Q: What does r²SCAN give for YZn2Ga2 (I4/mmm)?
A: The volume is 17.9 Å³/atom.

Task: estimate the GGA-PBEsol result for ZrCr3Mo3P4 (P-6m2).
Answer: volume 13.5 Å³/atom

Q: What does MACE-MPA-0 (machine-learned potential) give for Li2TaVS4 (Amm2)?
A: The volume is 15.7 Å³/atom.

Q: What does BEEF-vdW give for Co2SiGe (Cm)?
A: The volume is 12.7 Å³/atom.

Task: estimate the r²SCAN result for PdY$_5$Te$_4$ (I4/m, no. 87).
Answer: volume 28.7 Å³/atom

Task: estimate the GGA-PBEsol result for NiPdGe (P-62m).
Answer: volume 13.2 Å³/atom

Task: estimate the GGA-PBEsol result for Co$_2$NiSi$_2$ (Pmma, no. 51).
Answer: volume 11.2 Å³/atom

Task: estimate the SevenNet-0 (machine-learned potential) result for MgCd$_4$S$_3$Te$_2$ (Cm, no. 8).
Answer: volume 29.3 Å³/atom